Computed values

[DFT-HSE06] La2(CN2)NCl (Cmmm): κ_ph(300 K) along a from HSE06 Boltzmann transport calculations = 1.78 W/(m·K), lattice contribution to the thermal conductivity along b at 300 K (Boltzmann transport, HSE06 hybrid functional) = 2.08 W/(m·K), lattice thermal conductivity along the c axis at 300 K (BTE, HSE06) = 4.67 W/(m·K), thermal-conductivity-weighted median phonon mean free path at 300 K from HSE06 BTE calculations = 8.6 nm, directionally averaged lattice thermal conductivity κ_L of the isotopically pure crystal at 300 K from the HSE06 phonon BTE = 2.85 W/(m·K), relative weight of the four-phonon channel in the scattering of phonons that carry heat, from HSE06-based Boltzmann transport at 300 K = 19.3 %